## ordered Ga0.75Al0.25P0.25Sb0.75 [Amm2, #38], on the lattice of Ga3AlPAs3
HSE06 results
calculated E_gap: 0.6 eV

## ordered Cs1.5Rb0.5Te [P-4m2, #115], -0.75% biaxial strain in the (001) plane
PBEsol results
static dielectric constant κ: 6

## ordered Ga0.875Al0.125Sb [R3m, #160]
PET-OMAD-S (machine-learned potential) results
Voigt–Reuss–Hill shear modulus: 26.17 GPa
VRH-averaged elastic modulus E: 66.48 GPa
elastic stiffness constant C11: 88.55 GPa
elastic stiffness constant C12: 30.87 GPa
elastic stiffness constant C13: 25.03 GPa
elastic stiffness constant C33: 94.50 GPa

## Rb2LiInBr2Cl4 [P-1, #2]
PBEsol results
remark: doubtful
mh* (harmonic average over directions): 1.440 m_0